clean (110) surface of In₀.₅Ga₀.₅As, recoil ejection of As from the surface, kick 25° from the outward normal at a random open azimuth to the As atom, which has 2 As-In and 1 As-Ga bonds to the surface and is outermost, 1.46 nm² cell at 0 K by r2SCAN molecular dynamics (remark: not checked against measurements) => threshold recoil energy 7.56 eV, ratio of the threshold recoil energy to the frozen-atom removal energy 1.45
gas-phase dissociative electron attachment e⁻ + AsMe2(NEtMe) → AsMe(NEtMe) + CH3⁻ by CCSD(T)//ωB97X-D3(BJ) (remark: not checked against measurements) => thermochemical threshold energy at 0 K 2.56 eV
hydroxylated α-Al₂O₃(0001) surface with 15.3 bridging OH groups per nm², surface O atom (bonded to H and 2 Al, and to Al of the adsorbate; donating 2 H bonds to O; level with the adsorbate-free surface's top heavy atom; one of 2 alike) beside the adsorbed product of the step O-AlMe2* → O-Al(CH2)* + CH4 (earlier: AlMe3 monomer binds at O-H and loses Me as CH4), adsorbed at a surface density of 0.73 × 10¹⁴ per cm² by PBEsol ΔSCF on r2SCAN+rVV10 geometries (remark: its lab check passed, but had no case like this; the product may have lower forms) => core-level O 1s binding energy (from the vacuum level of the adsorbate-free surface, calibrated to one measured line) 536.04 eV, core-level O 1s binding-energy shift (relative to the substrate's own line) 1.70 eV
Ta4N3 (I4/mmm), Bi on N's site, vacancy-ordered rock-salt structure, the lowest of the inequivalent sites by optB86b-vdW on r2SCAN geometries (remark: not checked against measurements) => solution energy (against bulk Bi and N2) 11.93 eV
2H-aluminium nitride, Y_Al-V_N associate, charge +2, spin 1/2, about Cs symmetry, nucleus: Al with 3 N at 1.82 to 1.85 Å, with the most spin, mean of 2 alike by r2SCAN on HSE06 geometries (remark: the isotropic part lacks core polarization) => isotropic ²⁷Al hyperfine coupling a 79.9 MHz, axial ²⁷Al hyperfine coupling b (A∥ = a + 2b) 14.6 MHz
non-crystalline Ga-Zn oxide of metal composition Ga:Zn = 2:1, O atom (bonded to 1 Ga and 2 Zn; 3.10 Å from the defect) at interstitial H (charge -1; as H on metal; nearest metals Ga at 1.6 Å, Zn at 2.1 Å, Zn at 2.8 Å, Ga at 2.9 Å and Zn at 3.5 Å) by DFT (r2SCAN) (remark: such values missed their lab check; a learned potential made the glass; usually not the lowest form at this charge; includes a lasting rearrangement of the glass) => quadrupole coupling C_Q of ¹⁷O 5.73 MHz, field-gradient asymmetry η 0.63
the reaction Ru(EtCp)(dmpd)* → Ru(CH3C(CH)CHC(CH2)CH3)(EtCp)* + H* on Ru(10-15) precovered with 1.2 dmpd per nm², 1.69 nm² cell, dmpd: 2,4-dimethylpentadienyl by harmonic transition-state theory on RPBE//rev-vdW-DF2 (remark: may be too fast, as any rise to the separated fragments isn't counted) => log10 of the reaction probability per collision from the gas (300 °C, if the layer doesn't block it) -22.2
dimerized Ge(100)-(2×1) with one terminal Ge-Br bond per dimer atom, etch step (*Ge)2(*GeBr)GeBr + H2O(g) → (*Ge)2(*GeBr)Ge(OH) + HBr(g) (H2O replacing Br), A_cell = 1.28 nm² by RPBE//r2SCAN+rVV10 (remark: r2SCAN+rVV10 missed its lab check on barriers) => activation barrier (from the adsorbed state) 1.08 eV, transition-state energy (relative to the separated reactants) 1.25 eV, reverse barrier (from the adsorbed products) 0.72 eV, overall barrier (largest rise from any state to a later one, desorption included) 1.25 eV
reaction Ni(iPr-dad)2* → Ni(iPr-dad)* + iPr-dad* on Ni/Si-terminated NiSi(111) precovered with 1.3 N(CH3)2 per nm², 1.54 nm² cell, iPr-dad: 1,4-diisopropyl-1,4-diazabutadiene by optB88-vdW//rev-vdW-DF2 (remark: the same calculation in rev-vdW-DF2 missed its lab check on clean surfaces' barriers; the barrier may be too high, as the path starts above the reactants' lowest state; the clean surface's value is doubtful; DFT didn't follow the whole path) => energy of the transition state less that on the clean surface, both relative to the gas 0.51 eV
a free-standing (111) film of 5 cation layers cut from polar orthorhombic (Pca21) Hf0.5Zr0.5O2, polar axis c, Hf and Zr in alternate planes, with 4 HF taken up on each face per 45 Å² cell by r2SCAN+rVV10 (remark: the same calculation in HSE06 missed its lab check; some molecules are loosely bound and turn easily; sensitive to the arrangement of H; the k-mesh can miss a band edge) => ionisation energy (from the bulk band edge, polarization's positive face) 6.40 eV
Sn in place of one Ti atom 2.2 Å below the TiN(100) surface by r2SCAN+rVV10 on rescaled rev-vdW-DF2 geometries (remark: the same calculation in rev-vdW-DF2 missed its lab check on pure metals) => substitution energy (Sn taken from solid α-Sn, Ti returned to solid Ti) 7.46 eV, segregation energy (from the like site 4.2 Å deep, negative if this site is favored) 0.39 eV
amorphous In-Zn oxide (In:Zn = 2:1), Zn atom (with a share of the trapped electrons; neighbours O at 1.90, 1.94 and 2.19 Å; nearest metal In at 2.72 Å; 1.76 Å from the defect) at an O vacancy with one H 3.8 Å away (charge -1; as H on metal; the missing O was bonded to 3 In and 1 Zn; the metals nearest to the vacant site are Zn at 1.8 Å, In at 1.8 Å, In at 2.2 Å, Zn at 2.9 Å and In at 3.2 Å) by DFT (r2SCAN) (remark: such values missed their lab check; a learned potential made the glass; it may ionize in a larger cell; metals trap two of the electrons, and in HSE06 such forms are almost never as stable as charge +1) => quadrupole coupling C_Q of ⁶⁷Zn 26.2 MHz, field-gradient asymmetry η 0.66
bare C54-phase TiSi₂(001), Cl atom (in Cl2Sn; bonded to Sn, and to Ti of the surface; one of 2 alike) of reacted SnCl4 (split into Cl2Sn (on Si and Ti) and 2 × Cl (on Ti)), adsorbed at a surface density of 0.64 × 10¹⁴ per cm² by PBEsol ΔSCF on r2SCAN+rVV10 geometries (remark: its lab check passed, but had no case like this; the thin slab distorts; the surface is metastable, as it has a lower form; other products may be lower) => core-level Cl 2p3/2 binding energy (from the Fermi level, calibrated to one measured line) 198.51 eV
reaction Pt(CH3)2(CO)2(g) + 7/2 O2(g) → Pt(s) + 2 CO2(g) + 2 CO(g) + 3 H2O(g) by RPBE//rev-vdW-DF2 (remark: this method missed its lab check, putting depositions too far uphill) => electronic reaction energy -13.18 eV, reaction free energy with each gas at 1 bar (200 °C) -14.57 eV, reaction free energy with each gas at 1 bar (300 °C) -14.87 eV, reaction free energy with each gas at 1 bar (400 °C) -15.15 eV
tantalum disilicide (#180), vacancy-mediated Cd diffusion, replacing silicon, with a silicon-site vacancy as its partner by optB86b-vdW on r2SCAN geometries (remark: not checked against measurements) => solute-vacancy binding energy (positive if they attract) 0.13 eV
hydroxylated (001) surface of monoclinic HfO₂ with 7.6 bridging OH groups per nm², surface Hf atom (bonded to 6 O, and to C of the adsorbate; 1.2 Å below the adsorbate-free surface's top heavy atom) beside intact adsorbed HfCp(NMe2)3, adsorbed at a surface density of 0.95 × 10¹⁴ per cm² by HSE06 ΔSCF on r2SCAN+rVV10 geometries (remark: its lab check passed, but had no case like this; partly dissociated, with a bond stretched by over 18%; its calibration, in a metal, may not carry over; at best metastable, as a reacted form is lower; less sure for a transition metal in a compound) => core-level Hf 4f7/2 binding energy (from the vacuum level of the adsorbate-free surface, calibrated to one measured line) 21.09 eV
hydrolytic cleavage of the silicon–oxygen bond of the SiO₂ model compound SiF₃-OSiH₃ by H2O in an aqueous medium, pure water, 6 explicit water molecules added, via the associative pathway by ωB97M-V/SMD//B3LYP-D4 (remark: this method missed its lab check; rough, as its top isn't a saddle) => Gibbs energy barrier at 25 °C (largest rise from the reactants or any minimum reached first, even off the path) 31.7 kJ/mol, log10 of the Eyring rate per bond in s⁻¹ (25 °C, in pure water) 7.2
the reaction Al(CH3)2Cl* → Al(CH3)2* + Cl* on Al-terminated RuAl(100) precovered with 3.1 (Cp) per nm², 1.61 nm² cell by harmonic transition-state theory on r2SCAN+rVV10//rev-vdW-DF2 (remark: the same calculation in rev-vdW-DF2 missed its lab check on clean surfaces' barriers; the barrier may be far too high, as the top wasn't joined to the reactant; no saddle, as the path falls straight to the products; may be too fast, as any rise to the separated fragments isn't counted) => log10 of the forward rate constant in s⁻¹ (200 °C) 4.3, log10 of the forward rate constant in s⁻¹ (300 °C) 5.3, log10 of the forward rate constant in s⁻¹ (400 °C) 5.9
Ti diffusion along the Σ5 (001) twist grain boundary in fcc Al by DFT (PBEsol) (remark: the same calculation in r2SCAN missed its lab check; may depend on the cell's width) => activation energy including any defect formation (along [310]) 1.74 eV, activation energy in the easiest direction minus the bulk's -0.53 eV, activation energy in the easiest direction minus the bulk's, plus the segregation energy -0.75 eV
reaction H2* → 2 H* on Si-terminated tetragonal WSi2(112) precovered with 14.5 Si per nm², slab cell with a surface area of 1.24 nm² by harmonic transition-state theory on r2SCAN+rVV10//rev-vdW-DF2 (remark: the same calculation in rev-vdW-DF2 missed its lab check on clean surfaces' barriers; the surface itself rearranges; the layer rearranges into a lower form than its reference; the search may have missed a lower arrangement of the layer) => log10 of the reaction probability per collision from the gas (300 °C) -3.9
amorphous ZrO₂/amorphous Al₂O₃ heterostructure, Zr atom (bonded to 4 O at 1.94 to 2.01 Å; 2.4 Å from the defect's centre; 1.1 Å into the amorphous ZrO2 from the interface) at an O vacancy (charge +2; 1.1 Å into the amorphous Al2O3 from the interface) in a stack by r2SCAN ΔSCF on HSE06 geometries (remark: atoms' shifts narrowly missed their lab check; one small model of the interface) => core-level Zr 3d binding-energy shift (relative to the mean line inside the amorphous ZrO2 without the defect) 0.46 eV
Sc₂O₃ (amorphous), one triplet O2 molecule, at one cell's bottleneck, in a ring of 4 Sc and 4 O atoms, centred 1.84 Å from the nearest atom of the undisturbed glass, closest contact O to O 2.08 Å, at the transition state by r2SCAN+rVV10 (remark: a learned potential made the glass; bonds of the glass change; the search can miss sites where the gas takes an electron or reacts; for the intact gas, which may also react with the glass; the gas is partly an ion, which semilocal DFT favours; some of the gas's spin passes to the glass; a lower path may be missing) => harmonic wavenumber of the guest with the glass held still (highest mode) 900 cm-1, harmonic wavenumber of the guest with the glass held still (2nd highest mode) 560 cm-1, harmonic wavenumber of the guest with the glass held still (3rd highest mode) 400 cm-1, harmonic wavenumber of the guest with the glass held still (4th highest mode) 370 cm-1, harmonic wavenumber of the guest with the glass held still (5th highest mode) 320 cm-1
monoclinic zirconium(IV) oxide (#14), N_O-N_O associate, charge +2, spin 1, on the O site with 3 Zr at a mean 2.09 Å and the O site with 3 Zr at a mean 2.09 Å, about C1 symmetry, nucleus: Zr with 5 O at 2.03 to 2.17 Å and 2 N at 2.23 to 2.38 Å, 2.23 Å from the atom with the most spin by hybrid DFT (HSE06) (remark: the ground state is unsure; the isotropic part lacks core polarization) => axial ⁹¹Zr hyperfine coupling b (A∥ = a + 2b) -5.08 MHz
interstitial H atom near the interface of an Al₂O₃ layer on Si(001), 0.8 Å into the Si from interface 1, the upper (001) face of Si against Al2O3, bonded to 1 O at charge +1, bonded to 1 Si at charge -1 by hybrid DFT (HSE06) (remark: one site in one model; its rebonding leaves an atom further out short of a bond) => net spin moment (charge state -1) 0.00 μB, length of the H atom's shortest bond, to Si (charge state -1) 1.563 Å, intrinsic atomic orbital (IAO) charge of the H atom (charge state -1) -0.17 e
CaMgSi₂O₆ (amorphous), reaction Ca-O + H2 → Ca-H + H-O of one molecule with one Ca-O bond, at one 2.45 Å bond picked for a low product, with the attacked Ca bonded to 5 O, and the leaving O to 1 Si, 1 Mg and 1 Ca at angles of 98° and 137° to the bond by r2SCAN on r2SCAN+rVV10 geometries (remark: not checked against measurements; a learned potential made the glass; other bonds change too; the search is unsure in glasses with a metal) => energy of the molecule beside the bond before it reacts (relative to the free gas and the empty glass) 0.28 eV
gold (#225), Clᵢ, Cl₂ partial pressure of 1 bar, provided no compound precipitates by r2SCAN+rVV10 on rescaled r2SCAN geometries (remark: not checked against measurements; the small cell strains the interstitial, raising its energy) => log10 of the solubility in Cl atoms per host atom (100 °C) -45.0, log10 of the solubility in Cl atoms per host atom (400 °C) -26.9, log10 of the solubility in Cl atoms per host atom (800 °C) -18.4
beta-gallium sesquioxide (#12), Al_Ga-Ti_Ga associate, charge 0, spin 1/2, on the Ga site with 6 O at a mean 2.00 Å and the Ga site with 6 O at a mean 2.00 Å, about C1 symmetry, nucleus: Ga with 4 O at 1.83 to 1.87 Å, 3.29 Å from the atom with the most spin by r2SCAN on HSE06 geometries => net spin on the atom (in its Voronoi cell) 0.004 electrons
gas-phase ion-pair formation e⁻ + Me2S2 → SMe⁺ (rearranged) + SMe⁻ + e⁻, parent molecule: dimethyl disulfide by B2GP-PLYP-D3(BJ)//ωB97X-D3(BJ) (remark: not checked against measurements) => thermochemical threshold energy at 0 K 8.82 eV
polar orthorhombic (Pca21) HfO2 with Al on 6.25% of the cation sites, Gd on 6.25% of the cation sites and compensating vacancies on 3.12% of the O sites, stress-free, one quasi-random Hf28Al2Gd2O62 cell, uniform polarization reversal through the tetragonal structure by HSE06 on r2SCAN+rVV10 geometries (remark: not checked against measurements; the polar phase is strongly distorted; the tetragonal structure is distorted; the reversed state isn't stable) => barrier to reach the tetragonal phase 10.8 meV per formula unit
single N-for-O substitution in an amorphous oxide with cation composition In:Ga:Zn = 4:1:1, E_F at the conduction band edge, referenced to half the total energies of N₂ and O₂ by HSE06 (relaxed in HSE06) (remark: a learned potential made the glass; not checked against measurements, and a related check on crystals missed) => standard deviation over sites of the formation energy (charge +1) 0.39 eV
OH/NH-terminated β-Si₃N₄(0001) (6.0 and 6.0 nm⁻², respectively), one impact of a neutral 50 eV Ar atom, incident along the normal, aimed at a point 0.1 Å from the highest Si atom, on a line that passes 0.96 Å from O 1.2 Å above the top and 1.84 Å from H 1.1 Å above the top, slab at 0 K, at the moment of the greatest force on the projectile by r2SCAN molecular dynamics (remark: one trajectory, not a mean) => force on the projectile 46.4 eV/Å, distance from the projectile to the nearest Si atom 1.51 Å, depth of the projectile (below the host's highest atom, negative above it) -1.12 Å, kinetic energy of the projectile 11.26 eV
the gas-phase oxygen transfer Cu(acac) + N2O → CuO(acac) + N2, acac: acetylacetonate by ωB97X-D3(BJ) => Cu-O distance (new bond in the first product) 1.76 Å, Cu-O Mayer bond order (new bond in the first product) 1.13, Hirshfeld charge on the Cu in the first product 0.61 e